DFT results

B1WC predicts that PbCd<sub>2</sub>ZnSe<sub>4</sub> [Pm] (Pm-ordered, unlike-pair fraction 46%) has a calculated energy band gap of 1.1 eV. HSE06 hybrid DFT gives UAsTe [I4/mmm] a calculated energy band gap of 0.0 eV. As measured, it has a band gap of 0 eV (UGeTe type, metallic, no gap). LAK predicts that Pt<sub>2</sub>NiAl<sub>3</sub> [I-42d] has a calculated energy band gap of 0.0 eV. SCAN+rVV10 predicts that In<sub>3</sub>N<sub>2</sub>P [Cmc2<sub>1</sub>] has a calculated energy band gap of 0.4 eV. RS-DDH gives Sr4ZnCdSi4O2S12 [P-4] (+2% uniaxial strain along [100]) a calculated energy band gap of 5.0 eV. HSE06 hybrid DFT predicts that Pb<sub>4</sub>Ge<sub>3</sub>Sn [Cmm2] has a calculated energy band gap of 0.0 eV. DD-r2SCANH gives Na2AlH5 [P4/mmm] a calculated energy band gap of 4.5 eV. evGW0@r2SCAN predicts that MgCd<sub>2</sub>Hg<sub>2</sub>Te<sub>5</sub> [Imm2] (+1.5% biaxial strain parallel to (001)) has a calculated energy band gap of 1.0 eV. DFT (PBEsol) gives HfV<sub>2</sub>C [Cmcm] a calculated energy band gap of 0.0 eV. optB88-vdW gives NiPtCuAl<sub>3</sub> [Pmm2] a calculated energy band gap of 0.0 eV. TPSSh predicts that Mo<sub>2</sub>O<sub>2</sub>ICl<sub>7</sub> [P1] (-0.75% biaxial strain parallel to (100)) has a calculated energy band gap of 1.2 eV. HSE06 hybrid DFT gives Pb<sub>2</sub>CSn [Ama2] (+1% biaxial strain parallel to (001)) a calculated energy band gap of 0.0 eV. r2SCAN meta-GGA gives Mo<sub>3</sub>Ir<sub>2</sub>Cu<sub>3</sub> [R32] a calculated energy band gap of 0.0 eV. DFT-LDA predicts that CaLaY<sub>2</sub>Te<sub>4</sub> [P2/m] has a calculated energy band gap of 0.0 eV. HISS gives Ti<sub>3</sub>Pd<sub>2</sub>PtIn<sub>3</sub> [P-62m] (+1.2% axial strain in the [0001] direction) a calculated energy band gap of 0.0 eV. HSE06 hybrid DFT gives RbIrSbO<sub>6</sub> [P312] (+5.4% shear, axes [11-20] and [0001]) a calculated energy band gap of 1.2 eV.